When Sr_i^0 in Sr2NiH5 (space group I4mm, tetragonal) (32-atom cell, μ_i = μ_i(pure element)) is calculated with AM05 (remark: doubtful: it includes the strain energy of another functional's geometry), the defect formation energy is 2.02 eV.
When a (101) slab of Sc5Ir4In (space group P4/mmm, tetragonal) (d_slab = 9.2 Å) is calculated with HSE12 (remark: doubtful: it includes the strain energy of another functional's geometry), the surface energy is 2.14 J/m2.
We ran DFT (r2SCAN) on a neutral In vacancy (site 4 of 4) in Mg2In9Sn (space group P4/mmm) (24-atom cell, from the pure elements) and found that its defect formation energy is 0.34 eV.
When TiTaSi (space group P4/nmm, tetragonal) is calculated with DFT-PBEsol, the elastic constant C33 is 378.1 GPa, the elastic constant C44 is 100.7 GPa and the Poisson's ratio (Hill average) is 0.296.
We ran N12 on Pb_In in ordered CuIn0.5Al0.5SSe (space group P1, triclinic) (on 1 of 4 sublattice sites) (remark: doubtful: it includes the strain energy of another functional's geometry) and found that its substitution energy is 1.22 eV.
We ran DFT (r2SCAN) on a (11-20) slab of LaRhGe (with a thickness of about 8 Å, orientation given in the ordered crystal's own axes) and found that its work function is 3.81 eV.
We ran rVV10 on a sheet of HfZrSnS6 (space group R3) (2 layers) and found that its electron affinity is 6.08 eV.
We ran DFT (r2SCAN) on a (100) slab of TaRh2Al (space group I4/mmm, tetragonal) (d_slab = 4.0 Å) and found that its work function is 4.60 eV.